Computed values

Formula; System; Method; Remark; Result
aluminum nitride (AlN); complex of an yttrium atom occupying an aluminum lattice site and a germanium atom occupying an aluminum lattice site, charge +1, atom: N with 1 Ge at 1.84 Å, 2 Al at 1.88 to 1.90 Å and 1 Y at 2.19 Å, 1.8 Å from the defect; HSE06 ΔSCF on r2SCAN geometries; such values missed their lab check; N 1s core-electron binding energy shift (ΔCEBE) relative to the pristine lattice 0.70 eV
β-Si3N4(0001) slab terminated by 6.0 NH2 and 6.0 NH per square nanometer of surface; "N atom (in C4H13N2Si; bonded to 2 H and Si) of the adsorbed product of the step N-SiH2(NEt2)* + NH2 → N-SiH(NH2)(NEt2)* + H (earlier: SiH2(NEt2)2 binds at N-H and loses NEt2 as HNEt2), surface concentration Γ = 0.67 nm⁻²"; HSE06 ΔSCF on r2SCAN+rVV10 geometries; "not checked against measurements; the product may have lower forms"; N 1s CLS relative to N bonded to 2 C and one Si in free bis(diethylamino)silane -0.85 eV
SiO2(101) (α-cristobalite, single SiOH: 4.9 nm⁻²); "N atom (in C4H12N2P; bonded to 2 C and P; one of 2 alike) of the adsorbed product of the step O-H* + P(NMe2)3 → O-P(NMe2)2* + HNMe2, surface concentration Γ = 0.61 nm⁻²"; PBEsol ΔSCF on r2SCAN+rVV10 geometries; "not checked against measurements; the product may have lower forms"; core-level N 1s binding-energy shift (relative to N bonded to 2 C and P in gaseous P(NMe2)3) 0.72 eV
hydroxylated m-HfO2(-111) termination (per nm²: 2.3 terminal OH, 2.3 μ-OH, 2.3 H2O); "N atom (in C8H24N4Ta; bonded to 2 C and Ta; one of 3 alike) of the adsorbed product of the step O-H* + Ta(NMe2)5 → O-Ta(NMe2)4* + HNMe2, surface concentration Γ = 0.76 nm⁻²"; r2SCAN ΔSCF on r2SCAN+rVV10 geometries; "not checked against measurements; the product may have lower forms"; "N 1s BE shift, ref. N bonded to 2 C and Ta in gaseous Ta(NMe2)5, averaged over 5 such atoms -0.25 eV; initial-state effect on the N 1s CLBE shift, referenced to N bonded to 2 C and Ta in Ta(NMe2)5 vapor, mean over 5 such atoms 0.76 eV; relaxation contribution to the N 1s BE shift relative to N bonded to 2 C and Ta in the free Ta(NMe2)5 molecule, a mean over 5 such atoms -1.01 eV"
hydroxylated α-Al2O3(0001) (15.3 bridging OH/nm²); "N atom (in a molecule with no bond to the surface; bonded to H, C and Si; accepting an H bond from O) of intact adsorbed SiH2(NHtBu)2, surface concentration Γ = 0.73 nm⁻²"; r2SCAN ΔSCF on r2SCAN+rVV10 geometries; not checked against measurements; "core-level N 1s binding-energy shift (relative to N bonded to H, C and Si in gaseous SiH2(NHtBu)2) -0.68 eV; initial-state part of the N 1s shift (relative to N bonded to H, C and Si in gaseous SiH2(NHtBu)2) 0.18 eV; final-state (screening) part of the N 1s shift (relative to N bonded to H, C and Si in gaseous SiH2(NHtBu)2) -0.86 eV"
hydroxylated m-ZrO2(-111) at a bridging OH coverage of 4.5 nm⁻²; "N atom (bonded to 2 C and Hf; one of 2 alike) of intact adsorbed Hf(NEtMe)4, surface concentration Γ = 0.75 nm⁻²"; PBEsol ΔSCF on r2SCAN+rVV10 geometries; "not checked against measurements; at best metastable, as a reacted form is lower; a bond of the surface opens"; ΔBE(N 1s) relative to N bonded to 2 C and 1 Hf in Hf(NEtMe)4(g) -0.90 eV